Computed values

* Ag4ZnCdSi2S4Se4 in No. 1: HSE12s (remark: doubtful: it includes the strain energy of another functional's geometry) ΔH_mix relative to Ag2ZnSiS2Se2 (C2) and Ag2CdSiS2Se2 (C2) 4.267 meV/atom